Computed values

PBE0-D3(BJ)//ωB97X-D3(BJ) predicts that gas-phase MoI₄ fragmenting into MoI₃ and atomic iodine (remark: not checked against measurements) has a bond dissociation energy at 0 K of 2.34 eV.
HSE06 on r2SCAN+rVV10 geometries gives ferroelectric Pca21-phase ZrO₂ with uncompensated V_O (3.12% of O sites) (film orientation: (001), biaxial strain: +2%, cell: Zr₃₂O₆₂) (remark: not checked against measurements) a calculated band gap (counting any defect levels) of 2.13 eV.
HSE06 on r2SCAN geometries gives an O atom (bonded to 2 In, 1 Ga and 1 Zn; 3.86 Å from the defect) at interstitial H (charge +1; as a hydroxyl; nearest metals Ga at 2.3 Å, In at 2.6 Å, Ga at 2.6 Å, Zn at 2.7 Å and Ga at 2.9 Å) in am-InGaZnO₄ (remark: such values missed their lab check; a learned potential made the glass) a quadrupole coupling C_Q of ¹⁷O of -2.45 MHz.
r2SCAN+rVV10 predicts that Si(nPr)(OMe)3 adsorbed on amorphous SiO2 with 4.1 Si-CH3 per nm² (molecular adsorbate, areal density 0.69 nm⁻²) (remark: one small patch, and a learned potential made the glass) has a shortest nonbonded distance from adsorbate O to surface H of 2.36 Å.
r2SCAN+rVV10//rev-vdW-DF2 gives Mo((CH3)3CN)2(N(CH3)2)2 adsorbed on Mo(110) precovered with 24.0 B per nm² (1.75 nm² cell) (remark: the same calculation in rev-vdW-DF2 missed its lab check on clean surfaces; the search may have missed a lower arrangement of the layer) an adsorption energy (negative if bound) of -4.10 eV.
ωB97M-V//r2SCAN+rVV10 gives the reaction [C4H9N]H* + Hf(NMe2)4 → [C4H9N]Hf(NMe2)3* + HNMe2 (Hf(NMe2)4 = tetrakis(dimethylamido)hafnium) at a full inhibitor layer of butylamine (bound by BuNH2 + OH* → C4H10N* + H2O; 4.2 per nm²) on amorphous HfO2 with 6.7 OH per nm² (1.19 nm² cell) (remark: not checked against measurements; one patch of a glass that a learned potential made) a transition-state energy (relative to the separated reactants) of 1.38 eV, an activation barrier (from the adsorbed state) of 2.22 eV, a reaction energy (from the separated reactants to the adsorbed products) of 0.20 eV and a reaction energy (from the separated reactants to the separated products) of 0.12 eV.
HSE06 on r2SCAN geometries predicts that a Zn atom (bonded to 4 O; 3.19 Å from the defect) at an O vacancy holding one H (charge +1; as H on metal; the missing O was bonded to 1 In and 2 Zn; nearest metals Zn at 1.9 Å, In at 2.1 Å, Zn at 2.4 Å, Zn at 3.0 Å and Zn at 3.0 Å) in a-In–Ga–Zn–O with cation ratio In:Ga:Zn = 1:3:6 (remark: such values missed their lab check; a learned potential made the glass) has a quadrupole coupling C_Q of ⁶⁷Zn of -21.4 MHz.
ωB97M-V//ωB97X-D3(BJ) gives the gas-phase dissociative ionization e⁻ + Zr(MeCp)2(OMe) → Zr(MeCp)(OMe) + MeCp⁺ + 2 e⁻ (remark: not checked against measurements; a ground state's spin is unsure) a thermochemical threshold energy at 0 K of 12.50 eV.